Relaxed structures from a DFT study of the gas-phase ligand exchange MoH3Cl2 + SiH4 → MoH4Cl + SiH3Cl

They can include metastable forms and fragments. Learned potentials proposed many of the starting structures.

The products' complex (2 Cl, 7 H, 1 Mo and 1 Si atoms, doublet), relaxed in ωB97X-D3(BJ):
11
pbc="F F F"
Mo 0.618 0.506 0.658
Cl -0.486 -1.758 -2.543
Cl 1.819 2.362 1.12
H -1.061 0.751 0.582
H 1.176 -0.607 1.735
H -0.136 0.125 2.071
Si -0.882 -0.345 -1.117
H -0.316 -1.065 0.167
H 1.548 -0.691 -0.038
H 0.047 0.823 -1.434
H -2.328 -0.101 -1.202
